Simulation summary

[AK13] rhombohedral HfSn₅N₈ (R3̄m) (remark: doubtful): average electronic part of the relative permittivity = 7.189, mean long-wavelength refractive index = 2.681
[AK13] orthorhombic Al₅PAs₃Sb (C222), C2 site ordering, fraction of unlike pairs = 40%: average electronic part of the relative permittivity = 7.575, mean long-wavelength refractive index = 2.752
[AK13] trigonal Sc₂ZnGeO₅ (P3m1): average electronic part of the relative permittivity = 5.066, mean long-wavelength refractive index = 2.251, extraordinary minus ordinary refractive index = -0.457
[DFT (PBEsol)] hexagonal TiSiC₂ (P6₃mc), under +2.4% shear between [0001] and [112̄0] (remark: doubtful): average electronic part of the relative permittivity = 15.14, mean long-wavelength refractive index = 3.891
[DFT (PBEsol)] MgCd2ZnSe4 (P-42m) (remark: doubtful): average electronic part of the relative permittivity = 6.865, mean long-wavelength refractive index = 2.620
[DFT (PBEsol)] tetragonal Ba₂AgAuTe₂F₂ (P4̄m2) (remark: doubtful): average electronic part of the relative permittivity = 7.763, mean long-wavelength refractive index = 2.786
[N12] orthorhombic AlNbF₈ (Amm2): average electronic part of the relative permittivity = 2.065, mean long-wavelength refractive index = 1.437
[DFT (PBEsol)] trigonal B₃NP₂ (P3m1) (remark: doubtful): average electronic part of the relative permittivity = 8.469, mean long-wavelength refractive index = 2.910
[r2SCAN meta-GGA] orthorhombic zinc metasilicate (Ibam), uniaxially strained by -1% along [001]: average electronic part of the relative permittivity = 2.556, mean long-wavelength refractive index = 1.599; vs experiment: unstrained ZnSiO3 (amorphous): refractive index = 1.65 (at 589 nm)
[DFT (PBEsol)] CuBiO2 (P21/m), -0.75% biaxial strain in the (001) plane (remark: doubtful): average electronic part of the relative permittivity = 7.438, mean long-wavelength refractive index = 2.727
[r2SCAN meta-GGA] tetragonal Hg₂Cd₅S₇ (I4̄m2) (remark: doubtful): average electronic part of the relative permittivity = 6.522, mean long-wavelength refractive index = 2.554
[r2SCAN meta-GGA] Li3N (P6/mmm), +1% biaxial strain in the (0001) plane: average electronic part of the relative permittivity = 5.118, mean long-wavelength refractive index = 2.262; vs experiment: unstrained Li3N (P6/mmm): refractive index = 2.12 (at 589 nm, only one index listed)
[DFT (PBEsol)] hexagonal Ga₂CuAgO₄ (P6̄m2) (remark: doubtful): average electronic part of the relative permittivity = 6.128, mean long-wavelength refractive index = 2.475
[DFT (PBEsol)] tetragonal Hg₂Mg₅S₇ (I4̄m2) (remark: doubtful): average electronic part of the relative permittivity = 5.490, mean long-wavelength refractive index = 2.343
[DFT (PBEsol)] tetragonal caesium tetrafluoroaluminate (P4/mbm), using the RbAlF₄ cell parameters: average electronic part of the relative permittivity = 2.371, mean long-wavelength refractive index = 1.540, extraordinary minus ordinary refractive index = -0.032
[DFT (PBEsol)] tetragonal LiLa₂AuO₂Te₂ (P4̄m2) (remark: doubtful): average electronic part of the relative permittivity = 9.009, mean long-wavelength refractive index = 3.002